Simulation summary

Q: What does DFT (r2SCAN) give for an O atom (bonded to 2 In and 1 Ga; 1.77 Å from the defect) at interstitial H (charge -1; as a hydroxyl; nearest metals Ga at 2.3 Å, Ga at 2.4 Å, In at 2.6 Å, In at 2.8 Å and Ga at 3.0 Å) in amorphous indium-gallium oxide (2:1 In:Ga) (remark: not checked against measurements; a learned potential made the glass; it may ionize in a larger cell; metals trap two of the electrons, and in HSE06 such forms are almost never as stable as charge +1; includes a lasting rearrangement of the glass; without the cell's charged background, about 0.2 eV higher per unit of positive charge; with the core hole its sign may differ)?
A: The O 1s binding energy shift in the initial-state approximation, relative to the O mean in the pristine film is -0.30 eV and the O 1s binding energy shift in the initial-state approximation, relative to the same atom without the defect is 0.27 eV.

Task: estimate the DD-r²SCAN result for P on Si's site next to Sn on Si's site in α-quartz SiO2 [P3221] (net spin 1 μB at charge 0 and 0 μB at charge -1, in a metastable form at charge 0).
Answer: (-1/0) CTL above the VBM 6.92 eV and (-1/0) CTL below the CBM 3.66 eV

Q: What does PBEsol + harmonic transition-state theory on rescaled r²SCAN geometries and vibrations give for oxygen hopping between interstitial positions in Ta₄N₅ [I4/m] (∥ [001] (fastest axis), P_O₂ = 1 bar, hypothetical dilute solid solution with no compound formed) (remark: not checked against measurements)?
A: The log10 permeability in atoms/(m·s) at 100 °C is -22.0, the log10 permeability in atoms/(m·s) at 400 °C is -4.4 and the log10 permeability in atoms/(m·s) at 800 °C is 3.9.

Q: What does LDA on r²SCAN+rVV10 geometries give for a capacitor at V = 0 (film: wurtzite Al₀.₆₇Sc₀.₃₃N (0001), both electrodes: TiN (111) with Ti termination) (film 8 cation planes thick, ordered alloy, zigzag chains of the rarer cation, NaCl-structure TiN coherently strained to the film, abrupt single-domain model, W-substituted first metal plane of the top electrode, P away from the top interface) (remark: the same calculation in HSE06 missed its lab check; the electrode is strained by up to 5.6%; an electrode reconstructed)?
A: The φ_Bn at the interface where P points from the electrode into the film is 0.52 eV, the electron Schottky barrier height with polarization pointing toward the interface is 1.38 eV, the hole injection barrier at the electrode from which the polarization points away is 2.33 eV and the Schottky barrier for holes Φ_Bp (P toward the contact) is 1.48 eV.